| Crystal | Symmetry | System | Method | Remark | Result |
|---|---|---|---|---|---|
| monoclinic SrPbMgO₂ICl | Cm | - | HISS+SOC | - | computed lowest direct bandgap 3.977 eV; direction-averaged hole mass mh (harmonic mean) 0.834 m_0 |
| rhombohedral CsRbHCl | R3m | +1.6% biaxial strain in the (0001) plane, other dimensions held | HSE06 hybrid DFT | - | computed lowest direct bandgap 4.466 eV; total energy per atom referenced to zero strain 1.413 meV/atom; average of the two in-plane principal stresses (tension taken as positive) 0.387 GPa |
| tetragonal potassium gold selenide (KAuSe₂) | P4/mbm | -3% biaxial strain in the (100) plane | optB88-vdW | - | computed lowest direct bandgap 0.813 eV |
| rhombohedral ordered MgS₀.₅Te₀.₅ | R3m | +1.5% biaxial strain in the (0001) plane | HSE06 hybrid DFT | - | computed lowest direct bandgap 2.395 eV |
| hexagonal niobium copper selenide (NbCuSe₂) | P6₃mc | - | HISS | doubtful | computed lowest direct bandgap 1.733 eV |
| MgSiPAs | I212121 | - | optB88-vdW | - | computed lowest direct bandgap 1.331 eV |
| Na2O | Pnma | - | HSE06 hybrid DFT | - | computed lowest direct bandgap 3.492 eV |
| rhombohedral Na₂ScO₆Br | R-3 | on the lattice of Na2ScO6I | DD-r2SCANH | - | computed lowest direct bandgap 3.501 eV |